Calculated properties

amorphous In-Ga-Zn oxide (In:Ga:Zn = 2:2:1), O atom (bonded to 1 In and 2 Ga; 3.34 Å from the defect) at interstitial H (charge -1; as H on metal; nearest metals Ga at 1.5 Å, Ga at 2.5 Å, In at 2.6 Å, In at 3.0 Å and In at 3.1 Å) by HSE06 on r2SCAN geometries (remark: such values missed their lab check; a learned potential made the glass; usually not the lowest form at this charge; includes a lasting rearrangement of the glass) -> ¹⁷O quadrupolar coupling constant C_Q 2.70 MHz
amorphous InGaZnO4 of low density (5.24 g/cm³), O atom (bonded to 2 In and 1 Zn; 3.89 Å from the defect) at an O vacancy (charge +2; the missing O was bonded to 1 In, 1 Ga and 1 Zn; nearest metals In at 2.6 Å, Zn at 2.9 Å and Zn at 3.4 Å) by HSE06 on r2SCAN geometries (remark: such values missed their lab check; a learned potential made the glass; includes a lasting rearrangement of the glass) -> ¹⁷O quadrupolar coupling constant C_Q 4.76 MHz
a-In-Ga-O (cation ratio In:Ga = 1:5), O atom (bonded to 3 Ga; 2.91 Å from the defect) at interstitial H (charge -1; as a hydroxyl; nearest metals Ga at 2.4 Å, Ga at 2.7 Å, In at 2.7 Å, Ga at 2.9 Å and Ga at 3.6 Å) by HSE06 on r2SCAN geometries (remark: such values missed their lab check; a learned potential made the glass; metals trap two of the electrons, and in HSE06 such forms are almost never as stable as charge +1; includes a lasting rearrangement of the glass) -> ¹⁷O quadrupolar coupling constant C_Q 4.86 MHz
amorphous 2:1:1 indium-gallium-zinc oxide, O atom (neighbours Ga at 1.80 Å (which has 4 O), Zn at 1.96 Å (4 O), In at 2.12 Å (6 O); 3.21 Å from the defect) at interstitial H (charge -1; as H on metal; nearest metals Zn at 1.6 Å, In at 1.8 Å, In at 3.2 Å, In at 3.4 Å and Ga at 3.5 Å) by DFT-r2SCAN (remark: such values missed their lab check; a learned potential made the glass; usually not the lowest form at this charge; includes a lasting rearrangement of the glass) -> ¹⁷O quadrupolar coupling constant C_Q 4.63 MHz, EFG asymmetry parameter η 0.76
a-In-Zn-O (cation ratio In:Zn = 1:2), O atom (bonded to 2 In and 2 Zn; 3.31 Å from the defect) at interstitial H (charge -1; as a hydroxyl; nearest metals In at 2.6 Å, Zn at 2.7 Å, In at 2.8 Å, Zn at 2.8 Å and Zn at 2.9 Å) by LAK on r2SCAN geometries (remark: such values missed their lab check; a learned potential made the glass; metals trap two of the electrons, and in HSE06 such forms are almost never as stable as charge +1; includes a lasting rearrangement of the glass) -> ¹⁷O quadrupolar coupling constant C_Q -1.86 MHz
amorphous Ga2O3 (a-Ga2O3), O atom (bonded to 3 Ga; 3.44 Å from the defect) at an O vacancy (charge +2; the missing O was bonded to 3 Ga; nearest metals Ga at 2.1 Å, Ga at 2.1 Å, Ga at 2.3 Å, Ga at 2.7 Å and Ga at 3.1 Å) by LAK on r2SCAN geometries (remark: such values missed their lab check; a learned potential made the glass) -> ¹⁷O quadrupolar coupling constant C_Q 5.70 MHz
amorphous 3:1:2 indium-gallium-zinc oxide, O atom (bonded to 2 In and 2 Zn; 2.97 Å from the defect) at interstitial H (charge -1; as a hydroxyl; nearest metals Zn at 2.3 Å, Zn at 2.5 Å, In at 2.6 Å, In at 2.6 Å and In at 2.9 Å) by LAK on r2SCAN geometries (remark: such values missed their lab check; a learned potential made the glass; it may ionize in a larger cell; metals trap two of the electrons, and in HSE06 such forms are almost never as stable as charge +1; the sign means little, as η is near 1) -> ¹⁷O quadrupolar coupling constant C_Q -2.37 MHz
amorphous In2O3 (a-In2O3), O atom (bonded to 3 In; 3.08 Å from the defect) at an O vacancy holding one H (charge +1; as H on metal; the missing O was bonded to 3 In; nearest metals In at 2.0 Å, In at 2.2 Å, In at 2.5 Å, In at 3.2 Å and In at 3.7 Å) by DFT-r2SCAN (remark: such values missed their lab check; a learned potential made the glass) -> ¹⁷O quadrupolar coupling constant C_Q 5.33 MHz, EFG asymmetry parameter η 0.61
amorphous 1:3:2 indium-gallium-zinc oxide, O atom (bonded to 2 Ga and 2 Zn at 1.94 to 2.10 Å), non-defective cell, melt-quench realization 3 by r2SCAN with semicore states (remark: such values missed their lab check; a learned potential made the glass) -> ¹⁷O quadrupolar coupling constant C_Q 3.06 MHz